Calculated properties

formula & space group & system & theory & remark & result & observed \\
\hline
bare (0001)-oriented Ru & - & band of the wag of CH2 bonded to N and Ru (mixed with the rock of CH3 bonded to N; one mode per cell) at the reacting site after the step NMe2* → MeN=CH2* + H* (earlier: NMe2 is adsorbed alone), in-plane cell area of 1.0 nm² & r2SCAN+rVV10 & not checked against measurements; the product may have lower forms & infrared intensity per cell for polarization perpendicular to the surface 0.1 km/mol & - \\
amorphous In-Zn mixed oxide with a molar In-to-Zn ratio of 1:2 & - & O atom (bonded to 1 In and 3 Zn; 3.06 Å from the defect) at an O vacancy (charge +2; the missing O was bonded to 2 In and 2 Zn; nearest metals Zn at 2.3 Å, Zn at 2.3 Å, In at 2.7 Å, In at 3.0 Å and Zn at 3.0 Å) & LAK on r2SCAN geometries & such values missed their lab check; a learned potential made the glass & ¹⁷O NMR quadrupolar coupling parameter C_Q -1.17 MHz & - \\
Au(111) (clean surface) & - & ordered monolayer of the alcohol C12H26O (R-OH → RO* + ½ H2, R = dodecyl), 1-molecule cell, 4.58 molecules/nm² & rev-vdW-DF2 & not checked against measurements; without the herringbone reconstruction & monolayer formation energy per molecule from the uncoated substrate and the vapor (negative values favorable) -0.13 eV; monolayer formation energy per unit area from the uncoated surface and the gas (negative if favourable) -0.6 eV/nm²; work function of the bare surface 5.44 eV & - \\
ZnEt2 adsorbed on InP(100)-(2×2), ending in P dimers with one H each & - & intact molecule, surface coverage 0.72 nm^-2 & HSE06-D3//r2SCAN+rVV10 & not checked against measurements & E$_{ads}$ (negative for stable adsorption) -0.94 eV & - \\
gas-phase dissociative ionization e⁻ + As(SMe)3 → As(SMe)2 + SMe⁺ (rearranged) + 2 e⁻ & - & - & r2SCAN-D4//ωB97X-D3(BJ) & not checked against measurements & minimum energy thermochemically required for the reaction at 0 K 10.33 eV & - \\
zinc-blende GaAs & No. 216 & Cr$_\text{Ga}$, lowest formation energy configuration for each q & DD-r2SCAN & - & acceptor ionization energy (0/−) 0.73 eV; pressure coefficient of the (0/-1) charge transition level with respect to the valence band edge 14 meV/GPa; pressure coefficient of E$_{C}$ − ε(0/-1) 99 meV/GPa & GaAs (F-43m): defect level above the valence band 0.74 eV (for Cr, acceptor, Cr d3/d4 level, thermal (zero-phonon) energy from model analysis of absorption edge, optical absorption) \\
amorphous multicomponent oxide with In, Ga and Zn cations in a mole ratio of 2:1:1 & - & O atom (bonded to 2 In and 1 Ga; 3.52 Å from the defect) at an O vacancy (charge +2; the missing O was bonded to 2 Ga and 1 Zn; nearest metals Ga at 1.8 Å, Zn at 1.9 Å, Ga at 2.7 Å, Ga at 2.7 Å and Ga at 3.4 Å) & HSE06 on r2SCAN geometries & such values missed their lab check; a learned potential made the glass & ¹⁷O NMR quadrupolar coupling parameter C_Q -4.18 MHz & - \\
amorphous SiO$_{2}$ surface with 4.1 OH groups per nm² & - & band of the bend of CH bonded to two C and Hf (the 5th highest in wavenumber of 6 such; 2 modes per cell) at the reacting site after the step O-H* + (O)2Hf(C5H5)(NMe2)* → (O)3Hf(C5H5)* + HNMe2 (earlier: HfCp(NMe2)3 binds at O-H and loses NMe2 as HNMe2, then the grafted group loses NMe2 as HNMe2 to another O-H), in-plane cell area of 1.5 nm² & PBEsol & such values missed their lab check in r2SCAN+rVV10; one small patch, and a learned potential made the glass; the product may have lower forms & intensity-weighted ⟨ν̃_harm⟩ 892 cm^-1 & - \\
C6H6 adsorbed on Ru/Si-terminated CsCl-type RuSi(110) precovered with 14.4 Si per nm² & - & 0.97 nm² cell & RPBE//rev-vdW-DF2 & the same calculation in rev-vdW-DF2 missed its lab check on clean surfaces & adsorption energy (negative values indicate binding) 0.26 eV & - \\
4H-SiC & No. 186 & F on the C site paired with vanadium on the Si site, 4H polytype, charge +2, spin 1, on the hexagonal site of C and the quasi-cubic site of Si, about C1 symmetry, nucleus: V with 3 C at 1.99 to 2.03 Å and 1 F at 2.06 Å, part of the defect and with the most spin & r2SCAN on HSE06 geometries & - & Voronoi spin population of the atom 1.856 electrons & - \\
interstitial O near the interface of SiO2 on Si(001) (model 3) & - & 2.4 Å into the amorphous SiO2 from interface 1, bonded to 2 Si at charge 0, bonded to 2 Si at charge -2 & HSE06 & one site in one model; the defect moves or rebonds away from this site; its depth differs with its charge; this method missed its lab check; includes rebonding & mass-weighted atomic displacement on charge capture or emission, ΔQ (-1/-2) 6.6 amu^½ Å & - \\
isolated Co atom on Ir(111) precovered with 1/4 monolayer of Cl & - & - & transition-state theory on RPBE & not checked against measurements; it has partly or wholly broken a bond of the surface; the added element's arrangement is assumed; the prefactor is assumed, and may be tenfold off & site-to-site jump frequency per path along the easiest direction at 25 °C 7.2e+07 s⁻¹; site-to-site jump frequency per path along the easiest direction at 100 °C 8.9e+08 s⁻¹; site-to-site jump frequency per path along the easiest direction at 250 °C 1.7e+10 s⁻¹; site-to-site jump frequency per path along the easiest direction at 400 °C 9.1e+10 s⁻¹ & - \\
oxidation of the In–P bond in the InP cluster model In(OH)$_{2}$(H$_{2}$O)-PH$_{2}$ by H$_{2}$O$_{2}$ in aqueous solution & - & stepwise oxidation mechanism, 2 additional explicit waters, etchant concentration 1 mol/L & r2SCAN-D4/SMD//B3LYP-D4 & this method missed its lab check; includes the metal's uptake of water; the metal may hold too few waters & G(reactant complex) − G(separated reactants) at 25 °C -23.4 kJ/mol; Gibbs energy of the first transition state relative to the separated reactants (P-O forms, O-O breaks and H transfer, 25 °C) 49.1 kJ/mol; ΔG(INT1) relative to the separated reactants, bond intact and no new ligand but water on the metal after oxidant cleavage, 25 °C -329.9 kJ/mol; Gibbs energy of the second intermediate relative to the separated reactants (with the bond whole and a new group other than water on the metal after the oxidant has split, 25 °C) -337.4 kJ/mol; ΔG(separated reactants → TS3) at 25 °C with 2 H transfers in TS3 -321.8 kJ/mol; Gibbs energy of the third intermediate relative to the separated reactants (with the bond whole and a new group other than water on the metal after the oxidant has split, 25 °C) -334.7 kJ/mol & - \\
amorphous multicomponent oxide with In, Ga and Zn cations in a mole ratio of 1:1:2 & - & O atom (neighbours Ga at 1.91 Å (which has 4 O), Zn at 1.94 Å (4 O), Zn at 1.99 Å (3 O), Zn at 2.13 Å (4 O); 2.28 Å from the defect) at an O vacancy (charge +2; the missing O was bonded to 1 Ga and 3 Zn; nearest metals Zn at 2.2 Å, Zn at 2.3 Å, Zn at 2.3 Å, Ga at 2.7 Å and Zn at 3.2 Å), 1 eV smearing, energy calibration from the experimental ZnO peak position & r2SCAN with half a core hole & not checked against measurements; a learned potential made the glass & maximum cross-section σ$_{max}$ of the 1st of 3 O K-edge absorption peaks 1.14 Mb; absolute height of the 2nd of 3 peaks in the oxygen K-edge absorption spectrum 0.71 Mb; σ$_{peak}$ (O K-edge XAS, peak 3 of 3) 0.42 Mb & - \\
indium adatom on silver (100) & - & - & r2SCAN+rVV10 & - & shortest adatom–Ag bond length at the saddle point of the hop with the lowest activation energy 2.74 angstrom; transition-state height above the clean surface's topmost atom, for the lowest-barrier hop 2.24 angstrom; atoms-in-molecules (AIM) charge at the saddle point of the minimum-barrier hop 0.37 e; abs(μ$_{spin}$) on the adatom (Hirshfeld, easiest-hop saddle) 0.00 μ_B & - \\
the gas-phase dissociation AsMe2(tBu) → AsMe2 + tBu & - & - & CCSD(T)//ωB97X-D3(BJ) & not checked against measurements & D_0 2.53 eV & - \\